HfNbMn2(110) (space group Fm-3m, cubic), 8.7 Å thick layer; PBEsol; net spin moment 0.47 μ_B/atom
L10 CoNi(110) (space group P4/mmm, tetragonal), 5.1 Å thick layer; WC; net spin moment 1.26 μ_B/atom
CrPd8(110) (space group I4/mmm, tetragonal), 11.6 Å thick layer; SOGGA (remark: not the ground state); net spin moment 0.27 μ_B/atom
Ni2SnO4 (space group Fd-3m, cubic); HSE06; net spin moment 0.57 μ_B/atom
TaCo3 (space group I4/mmm, tetragonal); HISS; net spin moment 1.00 μ_B/atom
Fe2CuAl3 (space group P4/mmm, tetragonal); v2-sregTM; net spin moment 0.01 μ_B/atom
MgNi3(0001) (space group P63/mmc, hexagonal), 6.2 Å thick layer; LDA (remark: doubtful); net spin moment 0.34 μ_B/atom
CrCo4Rh4 (space group Cm, monoclinic); r²SCAN (remark: doubtful: the cells may be in different spin or electronic states, so their differences needn't come from the stated change); net spin moment 1.34 μ_B/atom
RbRuF6, (11-20) film, about 8 Å thick, with Cl for the outermost F; PBEsol; net spin moment 0.38 μ_B/atom
TiCr3Te8 (space group R-3m, rhombohedral); LDA; net spin moment 0.60 μ_B/atom
Ba2NiF6 (space group P-3m1), (0001) surface, 9.0 Å film; r²SCAN; net spin moment 0.22 μ_B/atom
VMnFeCo(110) (space group F-43m, cubic), 6.0 Å thick layer; r²SCAN (remark: doubtful); net spin moment 1.27 μ_B/atom
L12 Ni3Fe(311) (space group Pm-3m, cubic), 4.2 Å thick layer; LDA; net spin moment 1.24 μ_B/atom
CoPdNi2 (space group P-6m2), (11-20) surface, 7.7 Å film; r²SCAN; net spin moment 0.93 μ_B/atom
MnIr5, slab model of the (010) surface, thickness ~11 Å, Rh replacing the outermost Ir atoms; PBEsol; net spin moment 0.33 μ_B/atom
MnBiS2 (space group C2/m, monoclinic); optB86b-vdW; net spin moment 0.51 μ_B/atom
RuCo2Ni(11-20) (space group R3m, rhombohedral), 5.1 Å thick layer; r²SCAN; net spin moment 1.45 μ_B/atom
Ti7AlO12 (space group P1, triclinic); PBEsol; net spin moment 0.08 μ_B/atom
BaMoFeP2(100) (space group I-4m2, tetragonal), 3.9 Å thick layer; PBEsol; net spin moment 0.53 μ_B/atom
MnAsS4 (space group C2/m, monoclinic); rVV10; net spin moment 0.36 μ_B/atom
Rh2Co3Ni (space group P3m1), (11-20) surface, 5.1 Å film; PBEsol; net spin moment 1.23 μ_B/atom
IrNi5(010) (space group Amm2, orthorhombic), 7.6 Å thick layer; LDA; net spin moment 0.59 μ_B/atom
GdVO3(100) (space group Pnma, orthorhombic), 5.6 Å thick layer; r²SCAN (remark: not the ground state); net spin moment 1.80 μ_B/atom
BaSrLa2CoTe2O12 (space group R3); r²SCAN; net spin moment 0.16 μ_B/atom
Cr2Se2ClI (space group Pmm2, orthorhombic); LDA; net spin moment 1.00 μ_B/atom
Ra2LaOsO6 (space group Fm-3m, cubic); PBEsol (remark: not the ground state); net spin moment 0.28 μ_B/atom
Cr2TeO6 (space group P42/mnm), (001) surface, 4.6 Å film; PBEsol; net spin moment 0.44 μ_B/atom
HfVAu4(110) (space group P4/mmm, tetragonal), 7.4 Å thick layer; PBEsol; net spin moment 0.31 μ_B/atom
WIr3Co2, slab model of the (110) surface, around 8 Å in thickness, indices relative to the ordered structure's axes, outermost Co exchanged for Cu; PBEsol; net spin moment 0.23 μ_B/atom
GdCo2B2, slab model of the (101) surface, thickness ~10 Å, Pt replacing the outermost Co atoms; r²SCAN; net spin moment 1.53 μ_B/atom
MgLa2MnO6 (space group R-3), (11-20) surface, 11.0 Å film; r2SCAN+rVV10; net spin moment 0.30 μ_B/atom
IrRhCoAl3(110) (space group P4mm, tetragonal), 4.2 Å thick layer; r2SCAN+rVV10; net spin moment 0.23 μ_B/atom